Simulation summary

DFT (r2SCAN) run on O-deficient t-HfO2 (P42/nmc) with 3.12% of O sites vacant and uncompensated, epitaxially matched to polar-phase (111) at +2% in-plane biaxial strain, oriented to minimize its own energy, Hf32O62 cell (remark: not checked against measurements; the tetragonal cell is distorted, and is tetragonal only on average) finished: mean optical permittivity = 4.97
DFT-LDA run on tetragonal (P42/nmc) phase of ZrO2 doped with Al on 6.25% of cation sites, with 1.56% of the O sites vacant for charge compensation, zero external stress, random alloy modelled by one Zr30Al2O63 SQS (remark: not checked against measurements) finished: mean optical permittivity = 5.45
DFT (r2SCAN) run on polar orthorhombic (Pca21) Hf0.75Zr0.25O2 with Al on 12.5% of the cation sites and compensating vacancies on 3.12% of the O sites, zero external stress, random alloy modelled by one Hf21Zr7Al4O62 SQS (remark: not checked against measurements) finished: mean optical permittivity = 4.53
r2SCAN+rVV10 run on t-phase (P42/nmc) HfO2 with Y and Sc dopants on 6.25% and 6.25% of the cation sites and compensating vacancies on 3.12% of the O sublattice, zero external stress, random alloy modelled by one Hf28Y2Sc2O62 SQS (remark: not checked against measurements; the tetragonal cell is distorted, and is tetragonal only on average) finished: mean optical permittivity = 4.65
DFT-LDA run on tetragonal (P42/nmc) HfO2 with Al on 12.5% of the cation sites and compensating vacancies on 3.12% of the O sites, stress-free, one quasi-random Hf28Al4O62 cell (remark: not checked against measurements; the tetragonal cell is distorted, and is tetragonal only on average) finished: mean optical permittivity = 4.87
hybrid DFT (HSE06) run on 12.5% Si-substituted polar orthorhombic ZrO2 (Pca21) with layer-by-layer dopant filling of adjacent cation planes normal to a, Zr28Si4O64 supercell, zero stress (remark: not checked against measurements) finished: mean optical permittivity = 4.55
DFT (r2SCAN) run on tetragonal polymorph of Hf0.5Zr0.5O2 (P42/nmc) with cerium replacing 6.25% of the host cations, in-plane cell vectors of the polar phase's (001) plane scaled by -1% biaxial strain, own orientation of lowest energy, one special quasi-random Hf15Zr15Ce2O64 cell (remark: not checked against measurements) finished: mean optical permittivity = 5.05
r2SCAN+rVV10 run on polar orthorhombic (Pca21) ZrO2 with N on 3.12% of the anion sites and F on 3.12% of the anion sites, Zr32O60N2F2 supercell, zero stress (remark: not checked against measurements) finished: mean optical permittivity = 5.09
DFT (r2SCAN) run on t-phase (P42/nmc) ZrO2 with Y and Gd dopants on 6.25% and 6.25% of the cation sites and compensating vacancies on 3.12% of the O sublattice, zero external stress, random alloy modelled by one Zr28Y2Gd2O62 SQS (remark: not checked against measurements; the tetragonal cell is distorted, and is tetragonal only on average) finished: mean optical permittivity = 4.92
hybrid DFT (HSE06) run on ZrO2:(Al,F) in the polar Pca2₁ phase, 3.12% cation-site Al and 1.56% anion-site F, zero external stress, random alloy modelled by one Zr31AlO63F SQS (remark: not checked against measurements) finished: mean optical permittivity = 4.61
DFT (r2SCAN) run on m-HfO2 (space group P21/c) with substitutional Al at 12.5% and Ge at 6.25% of cation sites plus charge-compensating vacancies at 3.12% of O sites, zero external stress, random alloy modelled by one Hf26Al4Ge2O62 SQS (remark: not checked against measurements) finished: mean optical permittivity = 4.32
DFT (PBEsol) run on La-doped m-ZrO2 (P21/c, 6.25% cation substitution, 1.56% of O sites vacant for charge compensation, dopants filling successive cation planes normal to the polar-phase c axis), Zr30La2O63 supercell, zero stress (remark: not checked against measurements) finished: mean optical permittivity = 5.26
DFT-LDA run on tetragonal (P42/nmc) phase of HfO2 doped with Mn on 9.38% of cation sites, with 4.69% of the O sites vacant for charge compensation, zero external stress, random alloy modelled by one Hf29Mn3O61 SQS (remark: not checked against measurements; the tetragonal cell is distorted, and is tetragonal only on average) finished: mean optical permittivity = 5.25
DFT-LDA run on tetragonal (P42/nmc) ZrO2 with La on 12.5% of the cation sites and compensating vacancies on 3.12% of the O sites, with the dopants clustered on neighbouring sites, stress-free, Zr28La4O62 cell (remark: not checked against measurements) finished: mean optical permittivity = 5.46
r2SCAN+rVV10 run on monoclinic (P21/c) HfO2 with Sm on 6.25% of the cation sites and compensating vacancies on 1.56% of the O sites, stress-free, one quasi-random Hf30Sm2O63 cell (remark: not checked against measurements) finished: mean optical permittivity = 4.52
r2SCAN+rVV10 run on t-phase (P42/nmc) ZrO2 with Y and Ce dopants on 6.25% and 3.12% of the cation sites and compensating vacancies on 1.56% of the O sublattice, zero external stress, random alloy modelled by one Zr29Y2CeO63 SQS (remark: not checked against measurements) finished: mean optical permittivity = 5.10
DFT-LDA run on polar orthorhombic (Pca21) ZrO2 with Ca on 9.38% of the cation sites and compensating vacancies on 4.69% of the O sites, zero external stress, random alloy modelled by one Zr29Ca3O61 SQS (remark: not checked against measurements; the polar phase is strongly distorted) finished: mean optical permittivity = 5.26
DFT (r2SCAN) run on tetragonal (P42/nmc) phase of Hf0.5Zr0.5O2 doped with Sr on 6.25% of cation sites, with 3.12% of the O sites vacant for charge compensation, in-plane cell vectors of the polar phase's (001) plane scaled by -2% biaxial strain, own orientation of lowest energy, one special quasi-random Hf15Zr15Sr2O62 cell (remark: not checked against measurements; the tetragonal cell is distorted, and is tetragonal only on average) finished: mean optical permittivity = 4.77
DFT (r2SCAN) run on polar orthorhombic (Pca21) ZrO2 with Cd on 6.25% of the cation sites and compensating vacancies on 3.12% of the O sites, zero external stress, random alloy modelled by one Zr30Cd2O62 SQS (remark: not checked against measurements) finished: mean optical permittivity = 4.97
hybrid DFT (HSE06) run on monoclinic P21/c ZrO2 co-doped with Sc (3.12%) and Ta (3.12%) on the cation sublattice, zero external stress, random alloy modelled by one Zr30ScTaO64 SQS (remark: not checked against measurements) finished: mean optical permittivity = 4.52
DFT (PBEsol) run on m-ZrO2 (space group P21/c) with substitutional Gd at 6.25% and Ti at 3.12% of cation sites plus charge-compensating vacancies at 1.56% of O sites, zero external stress, random alloy modelled by one Zr29Gd2TiO63 SQS (remark: not checked against measurements) finished: mean optical permittivity = 5.26
r2SCAN+rVV10 run on tetragonal (P42/nmc) Hf0.5Zr0.5O2 with Ga on 6.25% of the cation sites and compensating vacancies on 1.56% of the O sites, clamped to the polar phase's (111) plane at +2% biaxial strain, in its own lowest orientation, one quasi-random Hf15Zr15Ga2O63 cell (remark: not checked against measurements; the tetragonal cell is distorted, and is tetragonal only on average) finished: mean optical permittivity = 4.81
hybrid DFT (HSE06) run on polar orthorhombic (Pca21) Hf0.5Zr0.5O2 with Mg on 9.38% of the cation sites and compensating vacancies on 4.69% of the O sites, zero external stress, random alloy modelled by one Zr15Hf14Mg3O61 SQS (remark: not checked against measurements) finished: mean optical permittivity = 4.36
hybrid DFT (HSE06) run on t-phase (P42/nmc) ZrO2 with Ga and Sc dopants on 3.12% and 3.12% of the cation sites and compensating vacancies on 1.56% of the O sublattice, zero external stress, random alloy modelled by one Zr30GaScO63 SQS (remark: not checked against measurements) finished: mean optical permittivity = 4.68
hybrid DFT (HSE06) run on t-phase (P42/nmc) ZrO2 with La and Si dopants on 12.5% and 6.25% of the cation sites and compensating vacancies on 3.12% of the O sublattice, zero external stress, random alloy modelled by one Zr26La4Si2O62 SQS (remark: not checked against measurements; the tetragonal cell is distorted, and is tetragonal only on average) finished: mean optical permittivity = 4.47
DFT-LDA run on Y-doped m-HfO2 (P21/c, 6.25% cation substitution, 1.56% of O sites vacant for charge compensation, dopants filling successive cation planes normal to the polar-phase c axis), Hf30Y2O63 supercell, zero stress (remark: not checked against measurements) finished: mean optical permittivity = 4.90
DFT (r2SCAN) run on t-phase Hf0.5Zr0.5O2 (space group P42/nmc), in-plane cell vectors of the polar phase's (011) plane scaled by -1% biaxial strain, own orientation of lowest energy, one special quasi-random Hf16Zr16O64 cell (remark: not checked against measurements) finished: mean optical permittivity = 4.91
DFT (PBEsol) run on tetragonal (P42/nmc) phase of ZrO2 doped with Lu on 6.25% of cation sites, with 1.56% of the O sites vacant for charge compensation, in-plane cell vectors of the polar phase's (111) plane scaled by -2% biaxial strain, own orientation of lowest energy, one special quasi-random Zr30Lu2O63 cell (remark: not checked against measurements) finished: mean optical permittivity = 5.49
DFT (PBEsol) run on germanium-doped Hf0.5Zr0.5O2, monoclinic P21/c polymorph, 9.38% cation-site doping, zero external stress, random alloy modelled by one Zr15Hf14Ge3O64 SQS (remark: not checked against measurements) finished: mean optical permittivity = 5.08
hybrid DFT (HSE06) run on tetragonal (P42/nmc) phase of Hf0.5Zr0.5O2 doped with Sb on 6.25% of cation sites, with 1.56% of the O sites vacant for charge compensation, zero external stress, random alloy modelled by one Hf15Zr15Sb2O63 SQS (remark: not checked against measurements; the tetragonal cell is distorted, and is tetragonal only on average) finished: mean optical permittivity = 4.65
DFT (r2SCAN) run on t-phase ZrO2 (space group P42/nmc), in-plane cell vectors of the polar phase's (101) plane scaled by 0% biaxial strain, own orientation of lowest energy (remark: not checked against measurements) finished: mean optical permittivity = 5.07
DFT (PBEsol) run on P21/c HfO2 with 9.38% of the cations replaced by Ba, charge-balanced by O vacancies at 4.69% site concentration, zero external stress, random alloy modelled by one Hf29Ba3O61 SQS (remark: not checked against measurements) finished: mean optical permittivity = 4.89